First-principles data

[LDA] PbVO3 in P4mm, spins ferromagnetic: largest spin moment on one atom = 1.074 μB
[HSE03] CsLiCoF4 in P4/mmm: largest spin moment on one atom = 2.589 μB
[PBE+U] NaNiGe2O6 in C2/c: largest spin moment on one atom = 1.570 μB
[PBE+U] CsMn2O3 in R-3m: largest spin moment on one atom = 4.610 μB